Calculated properties

| formula | space group | functional | result |
|---|---|---|---|
| Ag3 Zn1 | P63/mmc | r2SCAN | average volume of silver atoms by Bader partitioning 17.4 Å^3; average volume of zinc atoms by Bader partitioning 13.7 Å^3 |
| Ag2 In1 S4 Sr1 | I-42m | r2SCAN | average volume of silver atoms by Bader partitioning 21.0 Å^3; average volume of strontium atoms by Bader partitioning 19.0 Å^3; average volume of indium atoms by Bader partitioning 17.3 Å^3; average volume of sulfur atoms by Bader partitioning 26.4 Å^3 |